Q: What does PET-OMAD-S (machine-learned potential) give for LiInSnTe<sub>3</sub>Se (space group P1, #1)?
A: The shear modulus (Hill average) is 12.47 GPa, the Young's modulus (Hill average) is 31.15 GPa, the Poisson's ratio (Hill average) is 0.249, the longitudinal speed of sound in a polycrystal is 2.661 km/s, the transverse speed of sound in a polycrystal is 1.538 km/s and the elastic Debye temperature is 160.8 K.

Q: What does PET-MAD-S 1.6 (machine-learned potential) give for CdHg<sub>3</sub>Zn<sub>2</sub>Se<sub>6</sub> (space group P3m1, #156)?
A: The shear modulus (Hill average) is 17.40 GPa, the Young's modulus (Hill average) is 46.82 GPa, the elastic constant C11 is 71.42 GPa, the elastic constant C12 is 39.88 GPa, the elastic constant C13 is 35.10 GPa and the elastic constant C33 is 92.48 GPa.

Task: estimate the PBEsol result for In2Ga2As3Sb (space group Amm2).
Answer: shear modulus (Hill average) 29.55 GPa, Young's modulus (Hill average) 75.49 GPa, Poisson's ratio (Hill average) 0.277, Vickers hardness (empirical estimate) 4.462 GPa, longitudinal speed of sound in a polycrystal 4.164 km/s and transverse speed of sound in a polycrystal 2.312 km/s

Q: What does PET-OMAD-S (machine-learned potential) give for In<sub>2</sub>Al<sub>3</sub>As<sub>4</sub>Bi (space group R3m, #160)?
A: The shear modulus (Hill average) is 25.47 GPa, the Young's modulus (Hill average) is 66.13 GPa, the elastic constant C11 is 92.01 GPa, the elastic constant C12 is 38.01 GPa, the elastic constant C13 is 31.72 GPa and the elastic constant C33 is 104.1 GPa.

Task: estimate the PET-MAD-S 1.6 (machine-learned potential) result for NbTiSi2 (space group Pmn21).
Answer: shear modulus (Hill average) 107.4 GPa, Young's modulus (Hill average) 263.8 GPa, Poisson's ratio (Hill average) 0.228, longitudinal speed of sound in a polycrystal 7.471 km/s, transverse speed of sound in a polycrystal 4.436 km/s and elastic Debye temperature 593.3 K

Q: What does PET-OMat-S (machine-learned potential) give for Mn2NiSi (space group P4/mmm)?
A: The shear modulus (Hill average) is 88.84 GPa, the Young's modulus (Hill average) is 225.2 GPa and the Poisson's ratio (Hill average) is 0.267.

Task: estimate the MACE-MPA-0 (machine-learned potential) result for Pt<sub>8</sub>Pd<sub>2</sub>ZnHg (space group I4/mmm, #139).
Answer: shear modulus (Hill average) 54.67 GPa, Young's modulus (Hill average) 150.5 GPa, elastic constant C11 247.7 GPa, elastic constant C12 178.0 GPa, elastic constant C13 180.6 GPa and elastic constant C33 257.2 GPa

Task: estimate the PET-OMAD-S (machine-learned potential) result for Ta<sub>3</sub>VC<sub>2</sub> (space group Pm, #6).
Answer: shear modulus (Hill average) 108.6 GPa, Young's modulus (Hill average) 281.2 GPa, Poisson's ratio (Hill average) 0.295, longitudinal speed of sound in a polycrystal 5.305 km/s, transverse speed of sound in a polycrystal 2.862 km/s and elastic Debye temperature 405.6 K

Task: estimate the HSE06+D3(BJ) result for InSiTe<sub>3</sub> (space group R-3, #148).
Answer: shear modulus (Hill average) 20.31 GPa, Young's modulus (Hill average) 50.97 GPa, elastic constant C11 89.36 GPa, elastic constant C12 27.88 GPa, elastic constant C13 14.47 GPa and elastic constant C33 43.22 GPa

Task: estimate the PET-OMat-S (machine-learned potential) result for InScAl<sub>3</sub>Sb<sub>5</sub> (space group Imm2, #44).
Answer: shear modulus (Hill average) 13.73 GPa, Young's modulus (Hill average) 37.30 GPa, Poisson's ratio (Hill average) 0.358, longitudinal speed of sound in a polycrystal 3.787 km/s, transverse speed of sound in a polycrystal 1.782 km/s and elastic Debye temperature 186.9 K

Q: What does Stillinger-Weber (force field) give for Hg₄SSeTe₂ (space group P3m1, trigonal)?
A: The shear modulus (Hill average) is 16.25 GPa, the Young's modulus (Hill average) is 43.87 GPa, the elastic constant C11 is 70.04 GPa, the elastic constant C12 is 38.82 GPa, the elastic constant C13 is 35.86 GPa and the elastic constant C33 is 77.35 GPa.

Q: What does PET-OMAD-S (machine-learned potential) give for SrZnSb (space group P6<sub>3</sub>/mmc, #194)?
A: The shear modulus (Hill average) is 17.98 GPa, the Young's modulus (Hill average) is 47.22 GPa, the elastic constant C11 is 67.86 GPa, the elastic constant C12 is 43.70 GPa, the elastic constant C13 is 26.55 GPa and the elastic constant C33 is 56.65 GPa.

Q: What does PET-OMat-S (machine-learned potential) give for PbHg<sub>3</sub>Se<sub>2</sub>Te<sub>2</sub> (space group Cm, #8)?
A: The shear modulus (Hill average) is 9.50 GPa, the Young's modulus (Hill average) is 25.40 GPa, the Poisson's ratio (Hill average) is 0.337, the longitudinal speed of sound in a polycrystal is 2.282 km/s, the transverse speed of sound in a polycrystal is 1.131 km/s and the elastic Debye temperature is 116.5 K.

Task: estimate the PET-OMAD-S (machine-learned potential) result for In<sub>4</sub>LaY (space group F-43m, #216).
Answer: shear modulus (Hill average) 31.40 GPa, Young's modulus (Hill average) 80.31 GPa, elastic constant C11 106.8 GPa, elastic constant C12 37.37 GPa, elastic constant C44 29.36 GPa and Poisson's ratio (Hill average) 0.279

Task: estimate the PET-OMat-S (machine-learned potential) result for Fe<sub>2</sub>CoPtNi<sub>2</sub> (space group P4mm, #99).
Answer: shear modulus (Hill average) 69.13 GPa, Young's modulus (Hill average) 183.2 GPa, elastic constant C11 306.4 GPa, elastic constant C12 78.60 GPa, elastic constant C13 146.7 GPa and elastic constant C33 217.9 GPa

Q: What does PET-MAD-S 1.6 (machine-learned potential) give for RbLiZrF<sub>6</sub> (space group P312, #149)?
A: The shear modulus (Hill average) is 12.96 GPa, the Young's modulus (Hill average) is 33.74 GPa, the elastic constant C11 is 50.72 GPa, the elastic constant C12 is 22.75 GPa, the elastic constant C13 is 17.26 GPa and the elastic constant C33 is 41.66 GPa.

Q: What does PBEsol give for ScGaO<sub>3</sub> (space group R32, #155)?
A: The shear modulus (Hill average) is 83.97 GPa, the Young's modulus (Hill average) is 221.1 GPa, the elastic constant C11 is 338.6 GPa, the elastic constant C12 is 162.0 GPa and the elastic constant C13 is 131.8 GPa.

Task: estimate the PET-OMat-S (machine-learned potential) result for Ag<sub>2</sub>NiCu (space group P4/mmm, #123).
Answer: shear modulus (Hill average) 35.49 GPa, Young's modulus (Hill average) 97.02 GPa, elastic constant C11 166.3 GPa, elastic constant C12 84.35 GPa, elastic constant C13 115.2 GPa and elastic constant C33 130.9 GPa

Q: What does PET-OMat-S (machine-learned potential) give for HgCd2Zn3Te6 (space group P3m1)?
A: The shear modulus (Hill average) is 16.13 GPa, the Young's modulus (Hill average) is 42.20 GPa, the elastic constant C11 is 60.46 GPa, the elastic constant C12 is 24.77 GPa, the elastic constant C13 is 22.31 GPa and the elastic constant C33 is 70.96 GPa.

Q: What does PBEsol give for KTiF<sub>5</sub> (space group Immm, #71)?
A: The shear modulus (Hill average) is 12.03 GPa, the Young's modulus (Hill average) is 32.14 GPa, the Poisson's ratio (Hill average) is 0.336, the longitudinal speed of sound in a polycrystal is 4.502 km/s and the transverse speed of sound in a polycrystal is 2.239 km/s.

Q: What does PET-OMAD-S (machine-learned potential) give for RuCuAl<sub>6</sub> (space group Fm-3m, #225)?
A: The shear modulus (Hill average) is 42.55 GPa, the Young's modulus (Hill average) is 115.0 GPa, the elastic constant C11 is 189.2 GPa, the elastic constant C12 is 98.21 GPa, the elastic constant C44 is 40.67 GPa and the Poisson's ratio (Hill average) is 0.351.

Task: estimate the MACE-MPA-0 (machine-learned potential) result for PtPbSbO6 (space group P312).
Answer: shear modulus (Hill average) 38.29 GPa, Young's modulus (Hill average) 95.77 GPa, elastic constant C11 175.7 GPa, elastic constant C12 78.15 GPa, elastic constant C13 26.88 GPa and elastic constant C33 61.88 GPa

Task: estimate the MACE-MPA-0+D3(BJ) (machine-learned potential) result for Be<sub>2</sub>CuGaSe<sub>4</sub> (space group I-42m, #121).
Answer: shear modulus (Hill average) 35.28 GPa, Young's modulus (Hill average) 91.92 GPa, elastic constant C11 103.8 GPa, elastic constant C12 59.88 GPa, elastic constant C13 64.08 GPa and elastic constant C33 116.8 GPa

Q: What does MACE-MPA-0 (machine-learned potential) give for YNi<sub>2</sub>Ga<sub>2</sub>C (space group P4/mmm, #123)?
A: The shear modulus (Hill average) is 55.78 GPa, the Young's modulus (Hill average) is 143.7 GPa, the elastic constant C11 is 189.5 GPa, the elastic constant C12 is 71.09 GPa, the elastic constant C13 is 75.85 GPa and the elastic constant C33 is 194.9 GPa.